Hf₃GeO₈ [P-4m2]; PBE; calculated direct gap E_g,dir 1.203 eV
Ga₂AlSbAs₂ [Cm], (001) plane strained biaxially by +1%; PBEsol; calculated direct gap E_g,dir 0.509 eV
bridgmanite (MgSiO₃), +1.5% strain along the [100] axis, no transverse cell relaxation; PW91; calculated direct gap E_g,dir 5.697 eV [lab value: unstrained MgSiO3 (enstatite, Pbca): band gap = 8.8 eV (300 K, normal-incidence specular reflectance)]
wurtzite SiGe [P6₃mc]; LDA; calculated direct gap E_g,dir 0.443 eV
MoSBr [F-43m]; PBEsol; calculated direct gap E_g,dir 0.705 eV
FeSi-type OsSi [P2₁3]; HSE06@PBE; calculated direct gap E_g,dir 0.978 eV [lab value: band gap = 0.34 eV (direct)]
Na2TaNbO6 [P4mm]; B3LYP; calculated direct gap E_g,dir 4.127 eV
α-Li₃N; r2SCAN+rVV10; calculated direct gap E_g,dir 1.726 eV
W₂MoS₃Se₃, free-standing 2D crystal, +3.6% in-plane uniaxial strain perpendicular to the shortest lattice vector; r2SCAN; calculated direct gap E_g,dir 1.535 eV
yttrium aluminum indium nitride YAlInN₃ [P3m1]; HSE06; calculated direct gap E_g,dir 3.126 eV
TiSiO₄ [P2], (100) plane strained biaxially by +3%; B3LYP; calculated direct gap E_g,dir 5.797 eV
2H-SiC [P6₃mc], wurtzite input cell; PBE+D3; calculated direct gap E_g,dir 3.970 eV [lab value: SiC (3C, F-43m): smallest direct gap = 6.0 eV (298 K)]
barium calcium sulfide BaCa₂S₃ [P-3m1]; AM05; calculated direct gap E_g,dir 2.446 eV
PbSe [F-43m]; HSEsol; calculated direct gap E_g,dir 1.566 eV [lab value: PbSe (rocksalt, Fm-3m): smallest direct gap = 0.29 eV (300 K)]
PbAs₂O₆ [P-31m]; r2SCAN; calculated direct gap E_g,dir 2.981 eV
GeSiO4 [P63], -1.5% uniaxial strain along [0001]; PBEsol; calculated direct gap E_g,dir 4.461 eV